Crystal & System & Functional & Remark & Result \\
\hline
an isolated pair of neutral Kr and Lu atoms & lowest electronic state found, classical scattering by the repulsive part of the potential, by centre-of-mass energy & scalar-relativistic MP2 & not checked against measurements; less sure, as one determinant describes the pair poorly & transport cross section at 100 eV 5.08 Å²; transport cross section at 300 eV 3.16 Å²; transport cross section at 1000 eV 1.75 Å² \\
an isolated pair of neutral Sc and Co atoms & lowest electronic state found, classical scattering by the repulsive part of the potential, by centre-of-mass energy & scalar-relativistic MP2 & not checked against measurements; far from CCSD(T), as second order isn't enough & transport cross section at 100 eV 2.83 Å²; transport cross section at 300 eV 1.79 Å²; transport cross section at 1000 eV 0.993 Å²; transport cross section at 3000 eV 0.497 Å² \\